crystal & case & theory & remark & result \\
\hline
initially bare amorphous InGaZnO4, after adsorbing 12.0 HCl per nm² & 1.16 nm² cell & r2SCAN+rVV10 & a rebuilt layer, which a real surface needn't reach; one patch of a glass that a learned potential made & average Bader charge, before surface modification, on surface O atoms that receive 1 added H -1.27 e; q_O from Bader analysis, averaged over surface O with 1 bonded added H, after modification -1.28 e; mean length of the intact back bonds to Ga, In, Zn before the modification (surface O bonded to 1 H of the added atoms) 1.898 Å; mean length of the intact back bonds to Ga, In, Zn after the modification (surface O bonded to 1 H of the added atoms) 1.927 Å \\
OH-covered SiO2 (101) surface (α-cristobalite model) with 4.9 (Si-O)3Si-OH groups per nm² & etch step (*CH2)(*O)2SiF + HF(g) + NH3(g) → (*O)2SiF2 + *CH3 + NH3(g) (HF breaking the Si-C back bond, with NH3 as the proton's relay; CH2 in place of one of the site's O neighbours), 1.63 nm² cell & r2SCAN+rVV10 & - & bond distance of the new Si–F bond in the final state 1.56 Å; bond distance of the new C–H bond in the final state 1.09 Å \\
RuH2(PF3)4* dissociation into RuH2(PF3)3* and PF3* on Ru(0001) with 5.7 preadsorbed CO per nm² & 1.59 nm² cell & harmonic transition-state theory on r2SCAN+rVV10//rev-vdW-DF2 & the same calculation in rev-vdW-DF2 missed its lab check on clean surfaces' barriers; further bonds break past the saddle & base-10 logarithm of the per-site reverse rate constant in s⁻¹ at 300 °C and unit coverages -3.7; log10 γ (reaction probability per gas-phase collision with the surface, no blocking by the layer, 300 °C) 0.0 \\
Mo(110)-(2×1) with 0.5 ML of O in threefold hollow sites & surface Mo atom (bonded to O and 10 Mo, and to C of the adsorbate; 0.9 Å below the adsorbate-free surface's top heavy atom) beside intact adsorbed 1,3-dimethylimidazol-2-ylidene, coverage 0.89 per nm² & r2SCAN ΔSCF on r2SCAN+rVV10 geometries & its lab check passed, but had no case like this & Fermi-referenced Mo 3d5/2 XPS binding energy calibrated to a single measured peak 228.11 eV; ΔBE(Mo 3d5/2) vs. the substrate peak 0.21 eV; Mo 3d5/2 BE shift from the substrate line (initial-state part only) 0.38 eV; ΔBE_final(Mo 3d5/2) vs. substrate peak -0.17 eV \\